Computed values

With r2SCAN, we obtain for tetragonal NbSiSb in P4/nmm, No. 129 a states at Fermi level with spin-orbit coupling of 0.15 per eV per atom.

With r2SCAN shifted to the HSE06 gap, we obtain for rhombohedral NaLiCa2F6 in R3, No. 146 a refractive index at 589 nm (across c) of 1.41 and a refractive index at 589 nm (along c) of 1.40.